At the scalar-relativistic r2SCAN level, the Kr + Xe system (two neutral atoms in free space) (spin-polarized (unrestricted), lowest state found) shows a difference between the numbers of majority- and minority-spin electrons at 3.5 Å of 0.00 and a difference between the numbers of majority- and minority-spin electrons at 3.75 Å of 0.00.
According to r2SCAN, AlN in P63mc (wurtzite structure, under a constant hydrostatic tension of 2 GPa, in tension along [0001], other stresses relaxed, stress and strain counted from the hydrostatic state) has a shortest Al–N bond length at peak stress among bonds present in the unstrained crystal of 1.9 angstrom and a max. Al-N interatomic distance at max. stress (zero-strain neighbor list) of 2.19 angstrom.
According to transition-state theory on rev-vdW-DF2//r2SCAN+rVV10, the reaction O-SnMe3* + H2O → O-SnMe2(OH)* + CH4 (co-reactant's ligand exchange; following O-H* + SnMe4 → O-SnMe3* + CH4; the grafted Sn is bonded to one O of the surface) on amorphous InGaZnO<sub>4</sub> surface bearing 6.9 OH groups per nm² (1.16 nm² slab cell) (remark: r2SCAN+rVV10 missed its lab check on barriers; a lower path may exist; one patch of a glass that a learned potential made) has a log10 of the reaction rate per free site in s⁻¹ from the gas at 1 Torr and 100 °C of -7.4, a log10 of the reaction rate per free site in s⁻¹ from the gas at 1 Torr and 200 °C of -5.5, a log10 of the reaction rate per free site in s⁻¹ from the gas at 1 Torr and 300 °C of -4.2, a log10 of the reaction rate per free site in s⁻¹ from the gas at 1 Torr and 400 °C of -3.3, a base-10 logarithm of the rate constant (s⁻¹) at 100 °C, with the adsorbed state as the initial state of -4.6 and a base-10 logarithm of the rate constant (s⁻¹) at 200 °C, with the adsorbed state as the initial state of -1.0.
According to HSE06 on r2SCAN+rVV10 geometries, Hf<sub>0.5</sub>Zr<sub>0.5</sub>O<sub>2</sub> doped with 6.25% W (cation-site basis) in the polar orthorhombic Pca2_1 phase, with 3.12% cation vacancies (cation-site basis) as charge compensation (zero stress, single Zr<sub>15</sub>Hf<sub>14</sub>W<sub>2</sub>O<sub>64</sub> SQS, homogeneous polarization switching via the tetragonal phase) (remark: the tetragonal structure is distorted) has a theoretical E<sub>g</sub> (at the transition state) of 4.18 eV.